crystal; space group; case; theory; remark; result
KRbLi₂Te₂; P4mm; -; optB88-vdW; -; electron effective mass m* 0.22 m_0
Cu3Au-type PdCu₃; -; Li substitutional on Cu (Li_Cu), 8.33% Li doping; HSE; -; density of states within about 0.4 eV of the Fermi energy 0.217 states/eV per atom
CsKAg₂F₆; I422; -; SevenNet-l3i5 (machine-learned potential); doubtful; mean atomic volume 17.6 Å^3/atom
TlAsSe₃ (100) surface; P2₁; d_slab = 19.1 Å; BEEF-vdW; doubtful: it includes the strain energy of another functional's geometry; specific surface energy 0.27 J m-2
ZrAuIn (11-20) surface; P6₃mc; d_slab = 6.9 Å; DFT-LDA; -; calculated band gap 0.00 eV
BaCuP₂O₇; P-1; neutral vacant O site (Va_O) (site 4 of 7), 44-atom host supercell; r²SCAN; -; "net magnetic moment of the simulation cell (spin only) 4 Bohr magnetons; maximum site-projected spin moment 0.740 Bohr magnetons"
WAg (001) surface; Cmme; d_slab = 9.3 Å; HSE; -; work function 4.51 eV
Hf2Te3; R-3; -; r²SCAN; -; formation enthalpy -0.90 eV atom⁻¹
Ni₄Cu₃; I4/mmm; -; GGA-PBEsol; -; net spin moment 0.23 Bohr magnetons per atom
Ba₂Bi₂O₂Te₃; C2/m; neutral Te self-interstitial (Teᵢ), vs. pure elements, 27 atoms/cell; PET-OMAD-S (machine-learned potential); -; defect formation enthalpy ΔHf 1.91 eV
Ta4In; C2/m; (100) surface, 13.5 Å film; HSE; -; density of states within about 0.2 eV of the Fermi energy 0.819 states/eV per atom
YZrBi; I4/mmm; Sn substitutional on Bi (Sn_Bi), substituted fraction x = 1/10; DFT-LDA; doubtful: it includes the strain energy of another functional's geometry; substitution energy 0.04 eV
Mg2CdSc6In3; C2/m; -; DFT-LDA; doubtful: it includes the strain energy of another functional's geometry; energy of mixing ΔE_mix (reference states: MgSc₂In and CdSc₂In, both in space group P4/mmm) 6.875 meV per atom
θ-Al₂O₃; -; Re substitutional on Al (Re_Al) (4-fold site), 4.17% Re doping; GGA-PBEsol; -; "net magnetic moment of the simulation cell (spin only) 2 Bohr magnetons; maximum site-projected spin moment 1.025 Bohr magnetons"
HfSn₃S₇Se; R3m; Ga substitutional on Sn (Ga_Sn), substituted fraction x = 1/12; r2SCAN+D3(BJ); -; substitution energy 0.89 eV
In₃Se₄; R-3m; Mg substitutional on In (Mg_In) (3-fold site), substituted fraction x = 1/12; r²SCAN; doubtful: it includes the strain energy of another functional's geometry; substitution energy -1.33 eV